Q: What does harmonic transition-state theory on RPBE//rev-vdW-DF2 give for the reaction Mo(CH2CHCH2)Cp(CO)2* + O* → Mo(CH2CHCH2)(CO)2* + cyclo[CH(O)CHCHCHCH]* on Mo(110) precovered with 4.6 O per nm² (1.75 nm² surface supercell) (remark: the barrier may be too low, as DFT didn't follow the whole path; DFT didn't follow the whole path; may be too fast, as any rise to the separated fragments isn't counted)?
A: The log10 of the forward rate coefficient in s⁻¹ per surface site at 200 °C, for unit coverages of the reactants is -26.2, the log10 of the forward rate coefficient in s⁻¹ per surface site at 300 °C, for unit coverages of the reactants is -19.4 and the log10 of the forward rate coefficient in s⁻¹ per surface site at 400 °C, for unit coverages of the reactants is -14.6.

Task: estimate the harmonic transition-state theory on rev-vdW-DF2 result for Ir(CH2CHCH2)(CO)3* + O* → Ir(CO)3* + CH2CH(CH2)O* over Ir(211) at an O precoverage of 7.7 per nm² (1.82 nm² surface supercell) (remark: this method missed its lab check on clean surfaces' barriers; an adsorbed state may be short-lived; it may split as it lands; an earlier saddle may be higher; may be too fast, as any rise to the separated fragments isn't counted).
Answer: log10 of the forward rate coefficient in s⁻¹ per surface site at 200 °C, for unit coverages of the reactants 0.8, log10 of the forward rate coefficient in s⁻¹ per surface site at 300 °C, for unit coverages of the reactants 3.1 and log10 of the forward rate coefficient in s⁻¹ per surface site at 400 °C, for unit coverages of the reactants 4.6

Task: estimate the harmonic transition-state theory on rev-vdW-DF2 result for the reaction Rh(cod)(Cp)* → Rh(cyclo[CCH2CH2CHCHCH2CH2CH])(Cp)* + H* on Rh(211) precovered with 7.9 NH per nm² (1.78 nm² cell, cod: 1,5-cyclooctadiene) (remark: this method missed its lab check on clean surfaces' barriers; may be too fast, as any rise to the separated fragments isn't counted).
Answer: log10(k_f/s⁻¹) at 200 °C -0.7, log10(k_f/s⁻¹) at 300 °C 1.6, log10(k_f/s⁻¹) at 400 °C 3.2 and log10 of the unblocked reaction probability per gas-surface encounter at 300 °C (no blocking by the layer) -7.9

Q: What does harmonic transition-state theory on rev-vdW-DF2 give for the reaction Ru(CH2CHCHCH2)(PhEt)* → Ru(CH2CHCHCH2)* + PhEt* on Ru(0001) precovered with 7.5 CO per nm² (1.59 nm² cell, PhEt: ethylbenzene) (remark: this method missed its lab check on clean surfaces' barriers; an adsorbate's ring lies on the surface, and has nearly left its metal; an adsorbed state may be short-lived; may be too fast, as any rise to the separated fragments isn't counted)?
A: The log10(k_f/s⁻¹) at 200 °C is 9.5, the log10(k_f/s⁻¹) at 300 °C is 10.2 and the log10(k_f/s⁻¹) at 400 °C is 10.7.